Computed values

At the r2SCAN level, Ag1 F2 Ni1(11-20) surface (R-3m) (7.3 Å thick film) shows a surface energy γ of 0.7 J/m^2.
According to r2SCAN, Ag3 Cs4 Cu1 O4 (Fmm2) (remark: doubtful) has a mh* (harmonic average over directions) of 3.539 m₀.